At the PBE level, intermetallic Ni2Cu3 [#71] shows a lattice parameter a of 2.526 angstrom, a b lattice parameter of 3.583 angstrom, a lattice parameter c of 12.67 angstrom, a density of 8.917 g/cm³, an average nearest-neighbor distance of 2.491 angstrom and a smallest interatomic separation of 2.482 angstrom.

At the PBEsol level, Bi substituting for As (next to 1 Al and 3 Ga) in gallium aluminum arsenide (Ga2AlAs3) [#8] (under -1% of biaxial strain in the (001) plane, 1 in 15) shows a lattice parameter a of 7.056 angstrom, a b lattice parameter of 11.91 angstrom, a lattice parameter c of 3.973 angstrom, an average nearest-neighbor distance at the 4-coordinate dopant site of 2.642 angstrom and a volumetric strain based on volume per atom of 1.345 %.

According to PBEsol, As substituting for Sb (next to 4 Ga) in Ga3Al3P4Sb2 [#25] (1 in 4) has a lattice parameter a of 3.985 angstrom, a b lattice parameter of 11.98 angstrom, a lattice parameter c of 5.628 angstrom, an average nearest-neighbor distance at the 4-coordinate dopant site of 2.468 angstrom and a volumetric strain based on volume per atom of -1.866 %.

At the PBEsol level, Ge substituting for P in BaPS3 [#14] (25% Ge) shows a lattice parameter a of 6.625 angstrom, a b lattice parameter of 7.741 angstrom, a lattice parameter c of 11.84 angstrom, an average nearest-neighbor distance at the 4-coordinate dopant site of 2.249 angstrom and a volumetric strain based on volume per atom of 1.379 %.

As measured, ScRu (B2, Pm-3m) has a density of 7.4 g/cm³. According to PBE, ScRu [R-3m] has a lattice parameter a of 4.544 angstrom, a lattice parameter c of 5.563 angstrom, a density of 7.314 g/cm³, an average nearest-neighbor distance of 2.781 angstrom and an average distance from Sc to its 8 nearest neighbors of 2.782 angstrom.

According to PBEsol, F substituting for N (site 3 of 5) in tantalum niobium nitride (TaNb4N5) [#38] (10% F) has a lattice parameter a of 2.874 angstrom, a b lattice parameter of 2.925 angstrom, a lattice parameter c of 25.88 angstrom, an average nearest-neighbor distance at the 6-coordinate dopant site of 2.342 angstrom and a volumetric strain based on volume per atom of 2.168 %.

According to PBE, Ir substituting for Pt in platinum boride (Pt2B) [#194] (25% Ir) has a lattice parameter a of 2.876 angstrom, a lattice parameter c of 10.64 angstrom, an average nearest-neighbor distance at the 3-coordinate dopant site of 2.178 angstrom and a volumetric strain based on volume per atom of -2.216 %.

According to PBE+D3(BJ), vanadium substituting for Mo (next to 6 S) in Mo4S4SeTe3 [#156] (25% V) has a lattice parameter a of 3.290 angstrom, a lattice parameter c of 25.30 angstrom, an average nearest-neighbor distance at the 6-coordinate dopant site of 2.385 angstrom and a volumetric strain based on volume per atom of -1.031 %.

At the r2SCAN level, Y substituting for Sc in NaCl-type ScP (1 in 16) shows a lattice parameter a of 5.351 angstrom, an average nearest-neighbor distance at the 6-coordinate dopant site of 2.739 angstrom and a volumetric strain based on volume per atom of 1.397 %.

At the LDA level, HfTaCN [#160] shows a lattice parameter a of 3.147 angstrom and a lattice parameter c of 15.46 angstrom.

According to PBEsol, Mg substituting for In in CuPt-ordered InGaP2 [#160] (25% Mg) has a lattice parameter a of 3.963 angstrom, a lattice parameter c of 19.81 angstrom, an average nearest-neighbor distance at the 4-coordinate dopant site of 2.465 angstrom and a volumetric strain based on volume per atom of -1.125 %.

At the PBE level, Y substituting for Zr in monoclinic ZrO2 [#14] (1 in 8) shows a lattice parameter a of 5.276 angstrom, a b lattice parameter of 5.263 angstrom, a lattice parameter c of 5.396 angstrom, an average nearest-neighbor distance at the 7-coordinate dopant site of 2.290 angstrom and a volumetric strain based on volume per atom of 2.207 %.

According to PBE, N substituting for O in copper oxide (Cu2O) [#224] (25% N) has a lattice parameter a of 4.292 angstrom, an average nearest-neighbor distance at the 4-coordinate dopant site of 1.828 angstrom and a volumetric strain based on volume per atom of -1.173 %.

According to r2SCAN, Hg substituting for Li in LiNbO3-type LiTaO3 (1 in 14) has a lattice parameter a of 5.201 angstrom, a lattice parameter c of 13.83 angstrom, an average nearest-neighbor distance at the 6-coordinate dopant site of 2.559 angstrom and a volumetric strain based on volume per atom of 2.680 %.

At the PBE level, RbLaCl4 [R-3m] shows a lattice parameter a of 5.097 angstrom, a lattice parameter c of 26.05 angstrom, a density of 3.113 g/cm³, an average nearest-neighbor distance of 2.945 angstrom and a smallest interatomic separation of 2.765 angstrom.

At the PBE level, Sb substituting for Se in a sheet of Al2SeS (1 in 9) shows a lattice parameter a of 3.676 angstrom, a thickness d from the bottommost to the topmost atom of 5.433 angstrom, an average nearest-neighbor distance at the 3-coordinate dopant site of 2.714 angstrom and a relative change in area per atom of -0.157 %.